Simulation summary

r2SCAN meta-GGA gives ditantalum silicide (Ta₂Si) (space group I4/mcm) an average on-site harmonic force constant for tantalum of 226 N/m and an average on-site harmonic force constant for silicon of 255 N/m.
r2SCAN and HSE06 predicts that Mn₂MgS₄ (space group P2/m) has a band center of the strongest IR absorption of 306 1/cm, an absolute infrared intensity of the most intense band of 1148 km/mol, a total intensity of the IR-active modes of 3026 km/mol and a highest infrared-active longitudinal optical mode frequency of 386 1/cm.
r2SCAN+U predicts that Cr₃AgO₈ (space group C2/m) has an Ag a-axis RMS displacement at 298 K of 0.111 Å, a √⟨u_b²⟩ of Ag at 298 K of 0.140 Å, an rms displacement of Ag along c at 298 K of 0.095 Å, a Cr a-axis RMS displacement at 298 K of 0.077 Å, a √⟨u_b²⟩ of Cr at 298 K of 0.078 Å and an rms displacement of Cr along c at 298 K of 0.085 Å.
r2SCAN+rVV10 gives indium telluride chloride (InTeCl) (space group P2₁/c) (remark: without LO-TO splitting) a maximum zone-center phonon frequency (no LO-TO splitting) of 303 1/cm.
r2SCAN + spin-orbit coupling gives Pt₃ZnO₆ (space group Cmmm) (remark: The undoped crystal's own electrons and holes change the coefficient by 10 μV/K or more up to 10¹⁹ per cm³ at 600 K and up to 10²⁰ at 900 K, and the second set's often at heavier doping and lower temperature too. Those values hang on the gap, and on giving electrons and holes the same relaxation time. r2SCAN usually makes a gap too narrow. HSE06 gives these bands a gap of 1.12 eV) a Seebeck tensor component Scc at 300 K without doping of 773 uV/K, a Seebeck tensor component Scc at 600 K without doping of 418 uV/K and a Seebeck tensor component Scc at 900 K without doping of 291 uV/K.
DFT (PBEsol) predicts that orthorhombic perovskite gadolinium orthogallate has an ε∞ of 4.94, a lattice contribution to the static dielectric constant of 16.8, a n of 2.22, a birefringence magnitude of 0.032, an electronic zero-frequency reflectivity R(0) of 0.144 and an electronic polarizability αe of 7.56 Å³ per formula unit.
r2SCAN+rVV10 gives ZnSrCl₄ (space group I4₁/a) (at a temperature of 300 K) a median mean free path Λ of thermal energy carriers of 18 nm, a median group velocity of heat-carrying phonons of 2.0 km/s and a κ-weighted median phonon relaxation time of 7.4 ps.
r2SCAN+rVV10 and r2SCAN predicts that Au₂Ba₄AsP (space group P2/m) has a mean LO phonon frequency ωLO of 22 meV.
r2SCAN meta-GGA predicts that Ir₆Ba₇O₁₉ (space group C2/m) (remark: has imaginary modes; without LO-TO splitting) has a maximum zone-center phonon frequency (no LO-TO splitting) of 685 1/cm.
r2SCAN + spin-orbit coupling gives holes in InSrAsO (space group P6₃mc) a S at carrier concentration 1e+18 cm⁻³ and T = 900 K of 611 uV/K, a S at carrier concentration 1e+19 cm⁻³ and T = 900 K of 415 uV/K, a S at carrier concentration 1e+20 cm⁻³ and T = 900 K of 235 uV/K and a S at carrier concentration 1e+21 cm⁻³ and T = 900 K of 99 uV/K.
HSE06 hybrid DFT predicts that PrP5 (space group P21/m) has a S (undoped, 300 K) of -176 uV/K, a S (undoped, 600 K) of -131 uV/K and a S (undoped, 900 K) of -114 uV/K.
r2SCAN + spin-orbit coupling gives Mo₂WTe₄Se₂ (space group P3m1) (remark: The undoped crystal's own electrons and holes change the coefficient by 10 μV/K or more up to 10¹⁹ per cm³ at 600 K and up to 10²⁰ at 900 K, and the second set's often at heavier doping and lower temperature too. Those values, of which some even have their sign reversed, hang on the gap, and on giving electrons and holes the same relaxation time. r2SCAN usually makes a gap too narrow. HSE06 gives these bands a gap of 0.71 eV) an undoped Seebeck coefficient α at 300 K (scattering rate ∝ DOS) of -698 uV/K, an undoped Seebeck coefficient α at 600 K (scattering rate ∝ DOS) of -423 uV/K and an undoped Seebeck coefficient α at 900 K (scattering rate ∝ DOS) of -314 uV/K.
r2SCAN meta-GGA predicts that HoTeO₃Cl (space group Pnma) has a NN Te–O separation of 1.85 Å, a NN Ho–O separation of 2.17 Å and a NN Ho–Cl separation of 2.76 Å.
r2SCAN meta-GGA predicts that α-triphosphorus pentanitride (space group C2/c) (at a temperature of 300 K) has a percentage ratio of third-order to harmonic forces under classical thermal sampling of 11, a four-phonon share of heat-carrying phonon scattering in per cent of 28 and a percentage of lattice thermal conductivity from wave-like tunnelling of 6.
r2SCAN+rVV10 predicts that BaSrTeSe (space group R3m) (remark: without LO-TO splitting) has a maximum zone-center phonon frequency (no LO-TO splitting) of 144 1/cm.
r2SCAN meta-GGA gives NaZnSiO₄H (space group P2₁2₁2₁) (at a temperature of 300 K) a phonon frequency below which 50% of the heat is carried of 56 1/cm and a phonon frequency below which 90% of the heat is carried of 113 1/cm.
r2SCAN meta-GGA predicts that SnCrKS₄ (space group Pm) has a phonon contribution to the Helmholtz free energy (T = 50 K) of 38 meV per atom, a phonon contribution to the Helmholtz free energy (T = 100 K) of 35 meV per atom, a phonon contribution to the Helmholtz free energy (T = 200 K) of 20 meV per atom, a phonon contribution to the Helmholtz free energy (T = 298 K) of -6 meV per atom, a phonon contribution to the Helmholtz free energy (T = 600 K) of -126 meV per atom and a phonon contribution to the Helmholtz free energy (T = 1000 K) of -343 meV per atom.
r2SCAN+U predicts that V₆SrO₁₁ (space group Cmcm) has an E_form of -2.64 eV atom⁻¹.
r2SCAN meta-GGA predicts that Cu₄Pd₅ (space group I4/mmm) has a highest phonon energy ħω_max of 30 meV.
HSE06 hybrid DFT predicts that TiSc₂CaO₆ (space group R3) has an ε∞ of 4.14, a n of 2.03, a birefringence magnitude of 0.066, an electronic zero-frequency reflectivity R(0) of 0.116 and an electronic polarizability αe of 14.5 Å³ per formula unit.
r2SCAN meta-GGA predicts that CaSrF₄ (space group R-3m) (at a temperature of 300 K) has a lattice contribution to the thermal conductivity along a within one grain of size 100 nm of 4.1 W m⁻¹ K⁻¹, a lattice contribution to the thermal conductivity along b within one grain of size 100 nm of 4.1 W m⁻¹ K⁻¹ and a c-axis lattice thermal conductivity of a single 100 nm grain of 3.7 W m⁻¹ K⁻¹.
r2SCAN meta-GGA predicts that ZnS (space group P3m1) (remark: signs depend on the cell's orientation) has a Pockels tensor component r33 (electronic part) of -1.55 pm/V, a Pockels tensor component r13 (electronic part) of 0.70 pm/V, a Pockels tensor component r51 (electronic part) of 0.70 pm/V and a Pockels tensor component r22 (electronic part) of 0.00 pm/V.
r2SCAN and r2SCAN+rVV10 predicts that uranyl difluoride (UO₂F₂) (space group R-3m) has a highest infrared-active longitudinal optical mode frequency of 1054 1/cm.
r2SCAN and PBEsol+U gives CrIn₂ScS₆ (space group R3) a highest electromechanical coupling k² in the thickness-shear mode of 1.2 %, a thin-film piezo coefficient e31f (max.) of 0.46 C m⁻² and a maximum energy harvesting figure of merit of 1.2 GPa.